DFT results

WC run on titanium nitride, (001) facet, 10.5-Å-thick slab finished: density of states N(E) averaged over approximately EF ± 0.2 eV = 0.412 states/eV per atom
PBE+D3(BJ) run on InNbSe2Te2 (space group P2/m) finished: bulk modulus B = 40 GPa
PET-OMat-S (machine-learned potential) run on Mo3RbTe3 (space group P63/m), Ba substitutional on Rb (Ba_Rb), substitution level 1/4 finished: energy of substitution = -0.88 eV
MACE-MPA-0 (machine-learned potential) run on WTaS4, Nb substitutional on Ta (Nb_Ta) in a sheet, substitution level 1/6 finished: energy of substitution = -0.01 eV
PBE run on matlockite-type barium hydride chloride, (100) facet, 6.5-Å-thick slab (remark: doubtful: it includes the strain energy of another functional's geometry) finished: surface energy = 0.44 J/m2
SevenNet-l3i5 (machine-learned potential) run on Cu2GaAlO4 (space group P-3m1) finished: softest optical mode frequency at q = 0 (negative if unstable) = 61.01 cm-1
MACE-MPA-0 (machine-learned potential) run on cubic Laves phase SrPd2 (space group Fd-3m), Ag substituting for Pd, 1 in 16 finished: energy of substitution = 0.34 eV
r2SCAN run on AlTiY2N4 (space group P-42m) (remark: doubtful: it includes the strain energy of another functional's geometry) finished: ΔHf = -1.49 eV atom⁻¹